r²SCAN with hybrid band edges run on a-La₂Si₂O₇ on top of 4H-SiC (remark: a learned potential made the glass; this method failed a lab check: barrier for electrons) finished: CBO (barrier for electrons) = 1.74 eV
r²SCAN+rVV10 with HSE06 band edges run on NaI(100) with a Ti₂AlC(0001) overlayer (remark: this method failed a lab check: a barrier's change between two metals on one substrate) finished: Schottky barrier to the conduction band = 0.245 eV, Schottky barrier to the valence band = 4.22 eV
r²SCAN+rVV10 with HSE06 band edges run on HgCdTe₂(001) [zincblende (100)] with a hexagonal NbN(101̄0) overlayer (remark: this method failed a lab check: a barrier's change between two metals on one substrate) finished: Schottky barrier to the conduction band = 0.572 eV, Schottky barrier to the valence band = -0.139 eV
r²SCAN+rVV10 with HSE06 band edges run on P63/mmc Ti2InN(0001) on P63/mmc WS2(0001) (remark: this method failed a lab check: a barrier's change between two metals on one substrate) finished: Schottky barrier to the conduction band = 0.501 eV, Schottky barrier to the valence band = 1.00 eV
r²SCAN+rVV10 with HSE06 band edges run on P6/mmm YB2(11-20) on Fd-3m MgAl2O4(110) (remark: this method failed a lab check: a barrier's change between two metals on one substrate) finished: Schottky barrier to the conduction band = 2.57 eV, Schottky barrier to the valence band = 4.70 eV
r²SCAN+rVV10 with HSE06 band edges run on monolayer WS₂/Zn(101̄0) (remark: this method failed a lab check: a barrier's change between two contacts, against spectra) finished: Schottky barrier to the conduction band = 0.688 eV, Schottky barrier to the valence band = 1.38 eV
r²SCAN+rVV10 with HSE06 band edges run on SrO(100) with an YB₁₂(100) overlayer (remark: this method failed a lab check: a barrier's change between two metals on one substrate) finished: Schottky barrier to the conduction band = 0.677 eV, Schottky barrier to the valence band = 4.10 eV
r²SCAN+rVV10 with HSE06 band edges run on ZnSnF₆(011̄2) with a Bi(011̄2) overlayer (remark: this method failed a lab check: a barrier's change between two metals on one substrate) finished: Schottky barrier to the conduction band = 0.150 eV, Schottky barrier to the valence band = 6.18 eV